Simulation summary

An H atom (nearest O at 0.989 and 2.92 Å; its O has Ga at 1.90 Å (which has 5 O), Ga at 1.96 Å (4 O)) at an O vacancy holding two H (charge +1; as one H on metal and a hydroxyl; the missing O was bonded to 3 Ga; nearest metals Ga at 1.8 Å, Ga at 1.9 Å, Ga at 2.3 Å, Zn at 2.8 Å and Ga at 3.0 Å) in amorphous Ga-Zn-O with Ga:Zn = 5:1 was studied in HSE06 on r2SCAN geometries (remark: a learned potential made the glass; this form is never the stable one in HSE06), where its integrated s spin density within the atom's PAW sphere equals -0.002 electrons.
An O atom (neighbours Ga at 1.85 Å (which has 3 O), Zn at 1.93 Å (4 O), In at 2.09 Å (6 O); 3.51 Å from the defect) at an O vacancy (charge +1; the missing O was bonded to 1 In, 1 Ga and 1 Zn; nearest metals Zn at 1.9 Å, Ga at 2.0 Å, In at 2.6 Å, Ga at 2.6 Å and In at 2.9 Å) in am-InGaZnO₄ was studied in LAK on r2SCAN geometries (remark: a learned potential made the glass; it may ionize in a larger cell; this form is never the stable one in HSE06), where its integrated s spin density within the atom's PAW sphere equals 0.003 electrons and its l = 1 projected spin population in the atom's PAW augmentation sphere equals 0.055 electrons.
A Zn atom (neighbours O at 1.89 and 1.90 Å; H at 1.73 Å; nearest metal Zn at 2.83 Å; 1.73 Å from the defect) with the most spin in its sphere at an O vacancy holding one H (charge 0; as H on metal; the missing O was bonded to 1 Ga and 3 Zn; nearest metals Zn at 1.8 Å, Ga at 1.9 Å, Zn at 2.2 Å, Zn at 2.7 Å and Zn at 3.5 Å) in amorphous 1:3:6 indium-gallium-zinc oxide was studied in DFT-r2SCAN (remark: a learned potential made the glass; it may ionize in a larger cell; this form is never the stable one in HSE06), where its integrated s spin density within the atom's PAW sphere equals 0.057 electrons, its l = 1 projected spin population in the atom's PAW augmentation sphere equals 0.059 electrons and its d-orbital spin population in the atom's PAW sphere equals 0.002 electrons.